DFT results

compound & case & functional & remark & result \\
\hline
bare Cu2O(111) & surface Cu atom (bonded to O, and to O of the adsorbate; 0.6 Å below the adsorbate-free surface's top heavy atom) beside intact adsorbed MeOH, coverage 0.81 per nm² & r2SCAN+rVV10 & another termination may be more stable; the surface is metastable, as it has a lower form; includes a rearrangement of the slab & bond length Cu-O 1.85 Å; bond length Cu-O (to the adsorbate) 1.92 Å \\
Si(100)-(2×1):H with H–Si–Si–H dimers & Cu atom (in C5HCuF6O2; bonded to 2 O, and to 3 Si of the surface) of the adsorbed product of the step Si-H* + Cu(hfac)2 → Si-Cu(hfac)* + Hhfac, at a coverage of 0.85/nm² & r2SCAN+rVV10 & the product may have lower forms & bond length Cu-O 1.97 Å; shortest bond length Cu-Si (to the surface) 2.25 Å; longest bond length Cu-Si (to the surface) 2.64 Å; height above the adsorbate-free surface's top heavy atom 1.1 Å \\